Simulation summary

At the r2SCAN meta-GGA level, Al4SnS7 (Pc) (at 600 K) shows a lattice thermal conductivity of 0.80 W/(m K), an isotopically pure lattice thermal conductivity of 0.80 W/(m K), a lattice thermal conductivity in 100 nm grains of 0.69 W/(m K), a lattice thermal diffusivity of 0.47 mm²/s, an isochoric heat capacity of 1.70 MJ/(m³ K) and a heat capacity weighted anharmonic linewidth percent of frequency of 6.4.